DFT results

At the r2SCAN level, $\mathrm{Ca_{Y}}$ in SrY$_{2}$O$_{4}$ (Fd$\bar{3}$m) (1 out of 8) shows a substitution energy E$_{sub}$ of 4.37 eV.
At the HSE06 level, $\mathrm{V_{Cr}}^{0}$ in Cr$_{4}$ZnGaS$_{8}$ (I$\bar{4}$m2) (relative to the pure elements, supercell of 28 atoms) (remark: doubtful: it includes the strain energy of another functional's geometry) shows a defect formation enthalpy ΔH$_{f}$ of 2.76 eV.
At the r2SCAN+rVV10 level, a neutral Ag vacancy (next to 11 Ag and 1 Pd) in PdAg8 (I4/mmm) (27-atom cell) shows a mean density of states in a window of roughly ±0.4 eV centred on E$_{F}$ of 0.241 states/eV per atom.
At the PBEsol level, the (11$\bar{2}$0) TiVC surface (R3m) (film thickness 7.5 Å) shows a workfunction of 3.24 eV.
According to PBEsol, a (001) film of AuBi (about 12 Å thick, with Cu for the outermost Au) has a workfunction of 4.21 eV.
According to PET-OMat-S (machine-learned potential), RhCu$_{5}$ (C2/m) has a wavenumber of the lowest-lying optical phonon at the Brillouin zone centre (negative if imaginary) of 124.8 cm-1.
According to WC, the (0001) corundum-type In$_{2}$O$_{3}$ surface (film thickness 4.9 Å) has a specific surface energy of 1.31 J/m2.
According to PBEsol, the (11$\bar{2}$0) La$_{2}$ZnVO$_{6}$ surface (R$\bar{3}$) (film thickness 8.4 Å) has a specific surface energy of 0.94 J/m2.